First-principles data

| compound | method | work of separation (WoS) [J m-2] | shortest interatomic distance across the interface [Å] | interfacial dipole [eV] |
|---|---|---|---|---|
| cubic Mg2Ge(111) covered by hexagonal Si3N4(0001) | r²SCAN+rVV10 | 2.56 | 2.16 | 1.69 |
| tetragonal BiOCl(001) covered by cubic Si(100) | r²SCAN+rVV10 | 0.307 | 2.63 | 0.823 |